## ZnAu2Al (P4/mmm), on the lattice of MgAu2Al
r2SCAN+SOC results
density of states within about 0.2 eV of the Fermi level: 0.229 states/eV per atom
mean Fermi velocity: 12.82 10⁵ m/s

## MoVS4 (P2/m)
DFT-LDA results
density of states within about 0.2 eV of the Fermi level: 0.591 states/eV per atom

## ScInCdAl (Pmmm)
DFT-LDA results
density of states within about 0.2 eV of the Fermi level: 0.357 states/eV per atom

## AgCu5 (P4/mmm), +0.75% uniaxial strain along [110]
WC results
density of states within about 0.2 eV of the Fermi level: 0.295 states/eV per atom
energy relative to the unstrained cell: 0.184 meV/atom
uniaxial stress, positive in tension: 0.314 GPa

## Y2IrAgC (P4/mmm)
DFT-LDA results
density of states within about 0.2 eV of the Fermi level: 0.317 states/eV per atom

## ZrPtPdMg (F-43m)
HSE results
density of states within about 0.2 eV of the Fermi level: 0.490 states/eV per atom
mean Fermi velocity: 6.736 10⁵ m/s
shear modulus (Hill average): 38.90 GPa
Young's modulus (Hill average): 107.2 GPa
elastic constant C11: 175.0 GPa
elastic constant C12: 130.6 GPa

## V5Pt (Cmmm)
optB88-vdW results
density of states within about 0.2 eV of the Fermi level: 0.887 states/eV per atom

## Ta2Ti3N5 (P-6m2)
r2SCAN+D3(BJ)-ATM results
density of states within about 0.2 eV of the Fermi level: 0.274 states/eV per atom
spin polarisation near the Fermi level: -71.43 %
largest spin moment on one atom: 0.578 μB

## Sc2Te3 (scandium(III) telluride) (C2/c), at 4 GPa
r²SCAN results
density of states within about 0.2 eV of the Fermi level: 0.035 states/eV per atom

## TaCu2Al (Fm-3m)
GGA-PBEsol results
remark: doubtful
density of states within about 0.2 eV of the Fermi level: 0.577 states/eV per atom

## Nb2Cu (P4/nmm)
r2SCAN+SOC results
density of states within about 0.2 eV of the Fermi level: 0.728 states/eV per atom

## ZrPtGa (P63/mmc), +1.5% uniaxial strain along [11-20], other dimensions held
DFT-LDA results
density of states within about 0.2 eV of the Fermi level: 0.515 states/eV per atom
energy relative to the unstrained cell: 3.608 meV/atom
uniaxial stress, positive in tension: 4.663 GPa